## Si(111) with one H bonded to every outermost Si atom, etch step (*Si)SiF3 + HCl(g) → *SiH + SiClF3(g) (HCl breaking the last Si-Si back bond; once the site has reacted with 2 HF), 1.15 nm² cell
ωB97M-V//r2SCAN+rVV10 with a CCSD(T) cluster correction results
remark: r2SCAN+rVV10 missed its lab check on barriers; a higher saddle may lie on the way; other bonds change too
activation barrier (from the adsorbed state): 2.04 eV
transition-state energy (relative to the separated reactants): 1.85 eV
reverse barrier (from the adsorbed products): 2.51 eV

## amorphous SiO₂ with a surface OH density of 4.1 nm⁻², etch step (*O)SiF3 + CH3F(g) → *OCH3 + SiF4(g) (CH3F breaking the last Si-O back bond; once the site has reacted with 2 HF), at the Si that starts bonded to F at 1.56, F at 1.57, F at 1.57 and O at 1.60 Å, whose 1.60 Å bond breaks, 1.45 nm² cell
HSE06-D3(BJ)//r2SCAN+rVV10 with a CCSD(T) cluster correction results
remark: r2SCAN+rVV10 missed its lab check on barriers; one patch of a glass that a learned potential made; one site of one small amorphous model; the surface is metastable, as it has a lower form
activation barrier (from the adsorbed state): 2.46 eV
transition-state energy (relative to the separated reactants): 2.12 eV
reverse barrier (from the adsorbed products): 2.33 eV
overall barrier (largest rise from any state to a later one, desorption included): 2.46 eV

## amorphous Al₂O₃ with 7.2 OH/nm², reaction O-H* + Mo(PhEt)2 → O-Mo(PhEt)(PhEt·H)* (Mo(PhEt)2 = bis(ethylbenzene)molybdenum) at a full inhibitor layer of butylphosphonic acid (bound by BuPO3H2 + OH* → PC4H10O3* + H2O; 5.4 per nm²), less one molecule per cell,, 1.11 nm² cell
HSE06-D3(BJ)//r2SCAN+rVV10 results
remark: not checked against measurements; crowded by its periodic images; from a constrained structure, not a true saddle; one patch of a glass that a learned potential made; the reference layer relaxed to a lower form; the slab has a lower form
activation barrier (from the adsorbed state): 8.95 eV

## amorphous HfO₂ with 6.7 OH/nm², reaction C6H11O* + H2O → C6H12O + OH* at a full inhibitor layer of 3-hexyne (bound by hexyne + H* → C6H11*; 2.5 per nm²), 1.19 nm² cell
HSE06-D3(BJ)//r2SCAN+rVV10 results
remark: r2SCAN+rVV10 missed its lab check on layers' densities and losses; one patch of a glass that a learned potential made
activation barrier (from the adsorbed state): 0.91 eV
transition-state energy (relative to the separated reactants): 0.02 eV
reaction energy (from the separated reactants to the adsorbed products): -0.04 eV
reaction energy (from the separated reactants to the separated products): 0.60 eV
desorption energy of the gaseous product: 0.65 eV